Computed values

[r2SCAN-L] orthorhombic ordered CaZn₂Ga₁.₅Al₀.₅ (C222, #21): electronic DOS in a window of about ±0.4 eV centered on the Fermi energy = 0.333 states/eV per atom
[HSE06 hybrid DFT] tetragonal FeCoPd₂(100) (I4/mmm, #139), film 5.6 angstroms in thickness (remark: doubtful: the cells may be in different spin or electronic states, so their differences needn't come from the stated change): workfunction = 4.45 eV
[DFT-LDA] tetragonal Mg₂Rh₂Al(100) (P4/mbm, #127), film 9.4 angstroms in thickness (remark: doubtful: it includes the strain energy of another functional's geometry): surface energy γ = 2.06 J/m2
[SevenNet-0 (machine-learned potential)] rhombohedral CaTl₂PbBr₆ (R3, #146): enthalpy of formation = -1.36 eV/atom